Calculated properties

polar orthorhombic (Pca21) Hf0.5Zr0.5O2 with Al on 6.25% of the cation sites and compensating vacancies on 1.56% of the O sites, (001) film at 0% biaxial strain, one quasi-random Hf15Zr15Al2O63 cell, single domain, axis 1 the long one and 3 along the polarization as counted from fluorite by r2SCAN+rVV10 -> clamped-ion contribution to the piezoelectric constant e33 0.56 C m⁻², internal-strain part of the piezoelectric stress constant e33 -1.93 C m⁻², clamped-ion elastic constant C33 448 GPa
CH3C adsorbed on the Ni (111) facet by RPBE//rev-vdW-DF2 (remark: the same calculation in rev-vdW-DF2 missed its lab check) -> formation energy referenced to gas-phase CH4 and H2 1.95 eV
missing oxygen atom in amorphous Ga-Zn oxide with an Ga-to-Zn atomic ratio of 2:1, mean for O sites in Ga1Zn2 coordination by DFT (r2SCAN) (remark: a learned potential made the glass; not checked against measurements) -> energy relative to the average O site, charge +2 -0.21 eV
Ru(0001), with a full layer of H in fcc hollows, Sn atom (in C6H18N3Sn; bonded to 3 N, and to Ru of the surface) of reacted Sn(NMe2)4 (split into C6H18N3Sn (on Ru) and C2H7N (with H from the slab, with no bond to the surface)), coverage 0.99 per nm² by PBEsol ΔSCF on r2SCAN+rVV10 geometries (remark: not checked against measurements; other products may be lower) -> core-level Sn 3d5/2 binding-energy shift (relative to Sn bonded to 4 N in gaseous Sn(NMe2)4, after adding the adsorbate-free surface's work function) -1.14 eV